| Formula | Symmetry | System | Method | Result |
|---|---|---|---|---|
| tetragonal Sc2CoGa | P4/mmm | aluminum on the cobalt site, on 1 of 8 sublattice sites | DFT (PBEsol) | mean density of states in a window of roughly ±0.4 eV centred on E_F 0.542 states/eV per atom; spin polarization near E_F 4.49 %; net magnetic moment of the simulation cell (spin only) 3.723 μ_B; maximum local spin moment 0.780 μ_B |
| monoclinic ScAl2N3 | Cm | neutral vacant nitrogen site (site 1 of 6), pure-element reservoirs, 36-atom supercell | SevenNet-l3i5+D3(BJ) (machine-learned potential) | ΔE_f 4.37 eV |
| Y2Sc4InGaC2 | I4/mmm | - | HSEsol | mean atomic volume 19.5 Å^3/atom |
| tetragonal RbCl2F | P4/mmm | (110) facet, thickness t = 16.8 Å | WC | surface energy per unit area 0.11 J m-2 |